Calculated properties

trigonal HfPt₂O₆ (space group No. 162)
functional: r2SCAN
calculated bandgap: 2.04 eV

triclinic Ga₆As₄PSb (space group No. 1)
functional: MACE-MPA-0 (machine-learned potential)
formation energy from the elements: -0.18 eV atom⁻¹

cubic Ta₃Ni (space group No. 223)
functional: RPA@r2SCAN
formation energy from the elements: -0.03 eV atom⁻¹

monoclinic Ti₄Nb₃ (space group No. 11), neutral missing Nb atom (VNb) (site 1 of 3), 28-atom supercell, Nb-rich conditions
functional: MACE-MPA-0 (machine-learned potential)
defect formation energy: 1.91 eV

Ca2Pd6Si (space group R-3m), Ge substituting for Si, 1 in 4
functional: r2SCAN
electronic DOS in a window of about ±0.4 eV centered on the Fermi energy: 0.222 states/eV per atom

LaPd2SbP (space group P4/nmm), (100) surface, 6.7 Å film
functional: r2SCAN
remark: doubtful
electronic DOS in a window of about ±0.2 eV centered on the Fermi energy: 0.420 states/eV per atom

cubic AgCr₄AlS₈ (space group No. 216), neutral antisite Al on the Cr sublattice (AlCr), supercell size: 28 atoms, reference: pure elements
functional: PBEsol
remark: not the ground state
defect formation energy: -1.03 eV

orthorhombic Sr₅Tl₃ (space group No. 69), Ga dopant on a Tl site (GaTl) (10-fold site), substituted fraction x = 1/12
functional: PBEsol
electronic DOS in a window of about ±0.4 eV centered on the Fermi energy: 1.122 states/eV per atom